Crystal  Space group  Case  Theory  Remark  Result  experiment
InCu$_{3}$Mg$_{2}$  Cmmm  -  optB88-vdW  -  density of states within about 0.2 eV of the Fermi level 0.224 states/eV per atom  -
SrBaI$_{2}$Br$_{2}$  Pmn2$_{1}$  -  r²SCAN  -  static permittivity 10.5  -
Pd$_{4}$Cr  I4/m  -  HSE06  not the ground state  net moment 0.72 μB per atom  -
GaZn$_{2}$Cu  P6$_{3}$/mmc  -  r2SCAN+SOC  -  volume 14.4 Å³ per atom  -
KHS  P21/m  -  PET-MAD-S 1.6+D3(BJ) (machine-learned potential)  without LO-TO splitting  top optical phonon 2621 cm⁻¹  -
CuW  P4/mmm  on the lattice of WIr  LDA  -  density of states within about 0.2 eV of the Fermi level 0.792 states/eV per atom; mean Fermi velocity 4.613 10⁵ m/s; Drude plasma energy (mean over directions) 6.521 eV; Drude plasma energy (in the basal plane) 7.199 eV; Drude plasma energy (along c) 4.892 eV; resistivity times mean free path, ρλ (mean over directions) 7.260 10⁻¹⁶ Ω m²  -
Na4BaSr3As4  P-43m  -  r2SCAN+SOC  -  volume 32.0 Å³ per atom  -
Sc3As2S  Immm  at 15 GPa  HSE06  -  computed band gap 0.00 eV  -
monoclinic ordered In₀.₅Al₀.₂₅Ga₀.₂₅Te₀.₂₅Se₀.₇₅  #8  -  PBEsol  -  transverse speed of sound in a polycrystal 1.689 km/s; elastic Debye temperature 186.4 K  -
Ga$_{6}$As$_{5}$Sb  Pmm2  -  GFN1-xTB (tight binding)  -  lowest optical phonon at the zone centre (negative if imaginary) 35.61 cm⁻¹  -
NbAg$_{3}$Se$_{4}$  P$\bar{4}$3m  -  PBEsol  -  mean electron mass 1.17 electron masses  -
SnHf$_{2}$Ba$_{3}$O$_{9}$  P$\bar{3}$m1  -  PET-OMAD-S (machine-learned potential)  -  volume 14.2 Å³ per atom  -
cotunnite HfO2  Pnma  -2.4% biaxial strain in the (001) plane  evGW0@r2SCAN  -  computed smallest direct gap 4.919 eV  unstrained HfO2 (phase not stated): smallest direct gap = 5.9 eV
InZnV$_{4}$N$_{2}$  P$\bar{6}$m2  -  PBEsol  -  elastic constant C33 294.2 GPa; elastic constant C44 107.7 GPa; Poisson's ratio (Hill average) 0.249; longitudinal speed of sound in a polycrystal 6.700 km/s; transverse speed of sound in a polycrystal 3.874 km/s; elastic Debye temperature 558.4 K  -
TlMgZnBO3Br2  R3  -  PBEsol  -  static permittivity 7.5  -
Zn$_{2}$STe  P3m1  -1.2% biaxial strain in the (11-20) plane  PET-OMat-S (machine-learned potential)  without LO-TO splitting  top optical phonon 316 cm⁻¹  -
Ba2BiNbO6  R-3  -  MACE-MPA-0 (machine-learned potential)  -  energy of formation -2.59 eV per atom  -
Ti6Nb3Ni2Pd  Cmmm  -  optB88-vdW  -  density of states within about 0.4 eV of the Fermi level 1.128 states/eV per atom  -
NaCl-type SrS  -  -  PET-OMat-S+D3(BJ) (machine-learned potential)  -  mean lattice thermal conductivity at 300 K 13.50 W/(m K); mean lattice thermal conductivity at 300 K with a single isotope of each element 13.62 W/(m K)  -
Rh$_{3}$Sc  P6$_{3}$/mmc  -  r²SCAN  -  resistivity at 300 K 13.7 μΩ cm  -
SrCu2O2  I41/amd  -  rigid-ion Morse (force field)  doubtful: it relaxed to a cell whose proportions differ from the given one's by over 8%  lowest optical phonon at the zone centre (negative if imaginary) -63.59 cm⁻¹  -
TiAu2  I4/mmm  +2.4% biaxial strain in the (100) plane, other dimensions held  r²SCAN  -  mean distance to the nearest neighbour 2.848 Å; shortest distance from Au to its first shell of neighbours 2.848 Å; longest distance from Au to its first shell of neighbours 2.957 Å  -
Al$_{4}$Ga$_{2}$P$_{3}$As$_{3}$  Pmm2  -  PBEsol  -  hole mass (harmonic mean over directions) 0.254 m_e; shear modulus (Hill average) 44.02 GPa; Young's modulus (Hill average) 111.3 GPa; Poisson's ratio (Hill average) 0.264; Vickers hardness (empirical estimate) 6.647 GPa  -
GaIn$_{3}$Mg$_{2}$O$_{8}$  R$\bar{3}$m  -1.2% biaxial strain in the (11-20) plane  r²SCAN  -  energy relative to the unstrained cell 3.013 meV/atom; mean in-plane stress, positive in tension -3.312 GPa  -